Calculated properties

BeCu3S4 (P-43m) by DFT (PBEsol) => Poisson's ratio (Hill average) 0.354, longitudinal speed of sound in a polycrystal 5.719 km/s, transverse speed of sound in a polycrystal 2.715 km/s, elastic Debye temperature 360.1 K
Cd3PtGa3Ge2 (P-62m) by PET-MAD-S 1.6 (machine-learned potential) => bulk modulus 74 GPa
ordered Hg0.4Cd0.6Se (R3m) by DFT (PBEsol) => formation energy -0.41 eV/atom
In4GaP4Bi (R3m), (0001) plane strained biaxially by -1% by SCAN+rVV10 => density of states within about 0.2 eV of the Fermi level 0.129 states/eV per atom
ordered Hf0.8Zr0.2Se2, isolated sheet, biaxial strain ε∥ = +1.5% by HISS+SOC => computed smallest direct gap 2.362 eV
orthorhombic WO3 (Pbcn), (001) plane strained biaxially by -3% by hybrid DFT (HSE06) => lattice constant a 7.323 Å, lattice constant b 7.496 Å, lattice constant c 7.798 Å, density 7.195 g/cm³, mean distance to the nearest neighbour 1.783 Å, shortest distance from W to its first shell of neighbours 1.743 Å; vs experiment: unstrained WO3 (rhombic, Pbcn): density 7.16 g/cm³
CrAs2 (Pa-3) by PBEsol+SOC => net magnetic moment 0.90 μB/atom
ScAlPAs (Cm) by DFT (PBEsol) => volume 19.9 Å³/atom